Computed values

With DFT-r2SCAN, we obtain for the (001) face of low cristobalite (silica) (thickness t = 12.0 Å) an electron affinity χ of 3.8 eV. Experimentally, SiO2 (amorphous) has an electron affinity of 0.9 eV (300 K, approximate). Calculations on the (11-20) surface of Al2PSb (R3m) (12.4 Å film) with DFT-PBEsol yield an electron affinity χ of 4.3 eV. Calculations on a free-standing 2D crystal of triclinic arsenic(III) sulfide (P-1, #2) (1-layer-thick film) with DFT (LDA) yield a VBM depth below vacuum of 5.5 eV. With DFT-PBE, we obtain for the (100) surface of TaMoN (P4/nmm) (7.7 Å film) an average nearest-neighbor distance of 2.117 Å, a separation of the film's two opposite outermost atomic planes of 6.186 Å and a minimum interatomic distance of 1.996 Å.